DFT results

orthorhombic Cu2HgSiSe2Te2 (Fmm2, #42) by HSE06 -> volumetric mass density 6.268 g/cm³, mean nearest-neighbour distance 2.455 angstrom, unit cell dimension a 8.396 angstrom, unit-cell parameter b 8.506 angstrom, unit cell dimension c 11.41 angstrom, average distance d_avg from Se to the 3 nearest atoms 2.408 angstrom
(10-10) trigonal Zn2Al7 surface (P-31m, #162), 16.9 Å thick layer by r2SCAN -> work function 4.11 eV
tetragonal SrHfO3 (I4/mcm, #140), point defect Pt_Hf, x_Pt = 12.5% by optPBE-vdW -> theoretical largest eigenvalue gap in the neighborhood of the Fermi level 2.004 eV, theoretical energy gap between occupied and unoccupied states 2.004 eV; vs expt.: undoped SrHfO3 (cubic perovskite, Pm-3m): band gap = 6.1 eV
(10-10) hexagonal ScAl2 surface (P63/mmc, #194), 4.6 Å thick layer by MVS -> N(E) within ~0.2 eV of E_F 0.496 states/eV per atom
A15 Mo3Al (Pm-3n, #223), point defect Sc_Al, on 1 of 8 sublattice sites by PBEsol -> substitution energy 1.71 eV
cubic LaFe2 (Fd-3m, #227), point defect V_La^{0}, 24-atom host supercell by PBEsol (remark: doubtful) -> total spin magnetic moment of the cell 29.25 μ_B
Ga4Al4As7Sb (Cm), Ge substituting for Al (site 4 of 4), 1 in 8 by HSE06 -> theoretical energy gap between occupied and unoccupied states 0.000 eV
monoclinic WMo2Se3Te3 (Cm, #8) by HSE06+D3 -> unit cell dimension a 13.89 angstrom, unit-cell parameter b 3.380 angstrom, unit cell dimension c 10.66 angstrom, volumetric mass density 8.093 g/cm³, mean nearest-neighbour distance 2.571 angstrom, cell angle beta (conventional cell) 125.3 deg